Computed values

Crystal  Symmetry  Case  Functional  Remark  Result
MgO  Fm-3m  C on O's site, net spin 1 μB at charge -1 and 0 μB at charge -2  DD-r2SCAN  -  generalised configuration coordinate offset ΔQ between the -1 and -2 charge states 1.22 amu^½ Å; ΔR_max between charge states -1 and -2 0.07 Å
α-Al2O3  -  vacancy–carbon defect pair (v(O)–C(O)), net magnetization 1 μB (q = +3), 0 μB (q = +2)  DFT-r2SCAN  it has rearranged away from the named sites; one charge is never the lowest (negative U)  generalised configuration coordinate offset ΔQ between the +3 and +2 charge states 1.68 amu^½ Å; ΔR_max between charge states +3 and +2 0.21 Å
bixbyite In2O3  Ia-3  substitutional carbon on the oxygen site (C(O)), total spin moment of 1 μB in the +5 charge state and 0 μB in the +4 charge state, with a metastable structure in the +4 charge state  HISS  it has rearranged away from the named sites; one charge is never the lowest (negative U); the same atoms are lower as another defect; an unsure charge correction  generalised configuration coordinate offset ΔQ between the +5 and +4 charge states 4.57 amu^½ Å; ΔR_max between charge states +5 and +4 0.33 Å
ordered Hf0.5Zr0.5O2  Pc  substitutional silver on the hafnium site (Ag(Hf)), net magnetization 0 μB (q = -1), 1 μB (q = -2)  DD-r2SCAN  -  generalised configuration coordinate offset ΔQ between the -1 and -2 charge states 1.98 amu^½ Å; ΔR_max between charge states -1 and -2 0.15 Å
AlN  -  substitutional phosphorus on the nitrogen site (P(N)), total spin moment of 0 μB in the +2 charge state and 1 μB in the +1 charge state, with a metastable structure in the +2 charge state  DFT-r2SCAN  one charge would lose its carrier to a band  generalised configuration coordinate offset ΔQ between the +2 and +1 charge states 5.97 amu^½ Å; ΔR_max between charge states +2 and +1 0.75 Å
interstitial H near the interface of Al2O3 on 4H-SiC(0001)  -  2.5 Å into the 4H-SiC from interface 2, the C face, (000-1), of 4H-SiC against Al2O3, bonded to 1 C + 1 Si at charge +1, bonded to 1 C at charge -1  DFT-HSE06  one site in one model; this method missed its lab check; includes rebonding  mass-weighted structural difference between the equilibrium geometries in charge states +1 and -1 6.1 amu^½ Å
zinc-blende GaAs  F-43m  O on As's site, net spin 1 μB at charge 0 and 0 μB at charge -1  HISS  one charge is never the lowest (negative U)  generalised configuration coordinate offset ΔQ between the 0 and -1 charge states 10.92 amu^½ Å; ΔR_max between charge states 0 and -1 1.08 Å
4H-SiC  P6_3mc  ruthenium interstitial (Ru(i)), net magnetization 1 μB (q = -1), 0 μB (q = -2)  HISS  -  generalised configuration coordinate offset ΔQ between the -1 and -2 charge states 2.99 amu^½ Å; ΔR_max between charge states -1 and -2 0.32 Å
ZnO  -  vacancy–gallium defect pair (v(O)–Ga(Zn)), total spin moment of 0 μB in the +3 charge state and 1 μB in the +2 charge state, with a metastable structure in the +2 charge state  DD-r2SCAN  one charge is never the lowest (negative U); the pair isn't bound at some charges  generalised configuration coordinate offset ΔQ between the +3 and +2 charge states 5.91 amu^½ Å; ΔR_max between charge states +3 and +2 0.40 Å
monoclinic ZrO2  P2_1/c  carbon interstitial (C(i)), total spin moment of 1 μB in the -3 charge state and 0 μB in the -4 charge state, with a metastable structure in the -3 charge state  DFT-HSE06  one charge is never the lowest (negative U); the same atoms are lower as another defect  generalised configuration coordinate offset ΔQ between the -3 and -4 charge states 6.23 amu^½ Å; ΔR_max between charge states -3 and -4 0.48 Å
Si  -  gallium–boron defect pair (Ga(Si)–B(Si)), net magnetization 1 μB (q = -1), 0 μB (q = -2)  DFT-HSE06  the pair isn't bound at some charges  generalised configuration coordinate offset ΔQ between the -1 and -2 charge states 1.33 amu^½ Å; ΔR_max between charge states -1 and -2 0.11 Å
rutile GeO2  P42/mnm  Hg on Ge's site, net spin 1 μB at charge +1 and 2 μB at charge 0  DD-r2SCAN  -  generalised configuration coordinate offset ΔQ between the +1 and 0 charge states 1.20 amu^½ Å; ΔR_max between charge states +1 and 0 0.10 Å
alpha-quartz SiO2  -  vacancy–aluminum defect pair (v(O)–Al(Si)), total spin moment of 0 μB in the +1 charge state and 1 μB in the 0 charge state, with a metastable structure in the 0 charge state  HISS  one charge is never the lowest (negative U)  generalised configuration coordinate offset ΔQ between the +1 and 0 charge states 4.09 amu^½ Å; ΔR_max between charge states +1 and 0 0.64 Å
HfO2  Pca21  W on Hf's site, net spin 2 μB at charge -2 and 1 μB at charge -3  DFT-r2SCAN  one charge is never the lowest (negative U)  generalised configuration coordinate offset ΔQ between the -2 and -3 charge states 7.21 amu^½ Å; ΔR_max between charge states -2 and -3 0.37 Å
BN  F-43m  vacancy of B, net spin 2 μB at charge -1 and 1 μB at charge -2  DFT-r2SCAN  -  generalised configuration coordinate offset ΔQ between the -1 and -2 charge states 0.59 amu^½ Å; ΔR_max between charge states -1 and -2 0.06 Å
cubic Y2O3  -  oxygen self-interstitial (O(i)), net magnetization 1 μB (q = +1), 0 μB (q = 0)  DD-r2SCAN  -  generalised configuration coordinate offset ΔQ between the +1 and 0 charge states 4.13 amu^½ Å; ΔR_max between charge states +1 and 0 0.53 Å
sinoite (Si2N2O)  -  substitutional iron on the silicon site (Fe(Si)), net magnetization 4 μB (q = 0), 5 μB (q = -1)  DFT-r2SCAN  -  generalised configuration coordinate offset ΔQ between the 0 and -1 charge states 1.55 amu^½ Å; ΔR_max between charge states 0 and -1 0.18 Å
tetragonal TiSrO3  -  missing titanium atom (v(Ti)), net magnetization 1 μB (q = -3), 0 μB (q = -4)  DD-r2SCAN  one charge is never the lowest (negative U); depends on the cell's size; may include a distortion of the host itself  generalised configuration coordinate offset ΔQ between the -3 and -4 charge states 3.38 amu^½ Å; ΔR_max between charge states -3 and -4 0.26 Å
V_As defect in the interface region of Al2O3 on In0.5Ga0.5As(110)  -  d = 5.0 Å from interface 1 on the In0.5Ga0.5As side, upper In0.5Ga0.5As (110) face contacting Al2O3, 2×Ga + 2×In coordination  DFT-HSE06  one site in one model; includes a wider rearrangement of the stack; this method missed its lab check; includes rebonding  mass-weighted structural difference between the equilibrium geometries in charge states +1 and -1 51.6 amu^½ Å
GaN  -  hydrogen–manganese defect pair (H(i)–Mn(Ga)), net magnetization 3 μB (q = +2), 4 μB (q = +1)  DD-r2SCAN  the pair isn't bound at some charges  generalised configuration coordinate offset ΔQ between the +2 and +1 charge states 1.81 amu^½ Å; ΔR_max between charge states +2 and +1 0.14 Å
C  Fd-3m  carbon self-interstitial (C(i)), total spin moment of 1 μB in the -1 charge state and 0 μB in the -2 charge state, with a metastable structure in the -2 charge state  HISS  one charge would lose its carrier to a band  generalised configuration coordinate offset ΔQ between the -1 and -2 charge states 0.22 amu^½ Å; ΔR_max between charge states -1 and -2 0.02 Å
beta-Ga2O3  C2/m  Be on Ga's site next to a vacancy of O, on the Ga site with 4 O neighbours at a mean 1.84 Å and the O site with 3 Ga neighbours at a mean 1.91 Å, net spin 1 μB at charge 0 and 0 μB at charge -1, in a metastable form at charge -1  DD-r2SCAN  one charge is never the lowest (negative U)  generalised configuration coordinate offset ΔQ between the 0 and -1 charge states 5.68 amu^½ Å; ΔR_max between charge states 0 and -1 0.55 Å
Ge  -  sulfur–gallium defect pair (S(Ge)–Ga(Ge)), net magnetization 0 μB (q = +1), 1 μB (q = 0)  HISS  -  generalised configuration coordinate offset ΔQ between the +1 and 0 charge states 1.47 amu^½ Å; ΔR_max between charge states +1 and 0 0.08 Å
O vacancy near the interface in ZrO2/SiO2/Si(001)  -  0.8 Å into amorphous SiO2 from interface 3 (second SiO2/ZrO2 interface), site bonded to 1 Si and 2 Zr  DFT-HSE06  one site in one model; a metastable level; a nearby site is lower; a lower state of another sort isn't counted; this method missed its lab check; includes rebonding  mass-weighted structural difference between the equilibrium geometries in charge states +1 and 0 10.1 amu^½ Å
O_i near the a-HfO2/a-Al2O3 interface  -  a-Al2O3, 0.1 Å from interface 2, neighbours 1 Al + 2 Hf + 1 O at q = 0, 1 Al + 2 Hf at q = -2  DFT-HSE06  one site in one model; not converged with the cell's size; this method missed its lab check; includes rebonding  mass-weighted structural difference between the equilibrium geometries in charge states 0 and -2 18.4 amu^½ Å
O_i in the interfacial region of GeO2 on Ge(001)  -  Δz = 1.2 Å into Ge from interface 1, 2 Ge bonded in the 0 state, 2 Ge in the -2 state  DFT-HSE06  one site in one model; a metastable level; its rebonding leaves an atom further out short of a bond; not converged with the cell's size; its depth differs with its charge; this method missed its lab check  mass-weighted structural difference between the equilibrium geometries in charge states -1 and -2 5.7 amu^½ Å
O vacancy near the a-Al2O3/c-In2O3(001) (bixbyite) interface  -  0.1 Å into the bixbyite In2O3 from interface 2, at a site bonded to 1 Al + 2 In  DFT-HSE06  one site in one model; one charge is only metastable; this method missed its lab check; includes rebonding  mass-weighted structural difference between the equilibrium geometries in charge states +2 and 0 14.9 amu^½ Å
La_Al defect near the interface between amorphous Al2O3 and the amorphous InGa3Zn2O8 beneath it  -  z = 0.4 Å into a-InGa3Zn2O8 (z = 0 at interface 1), bonding neighbors: 5 O  DFT-HSE06  one site in one model; a metastable level; the glass itself may hold the carrier; includes a wider rearrangement of the stack; involves a charge at which the stack's own anions bond to each other; not converged with the cell's size; includes rebonding  mass-weighted structural difference between the equilibrium geometries in charge states +2 and +1 20.6 amu^½ Å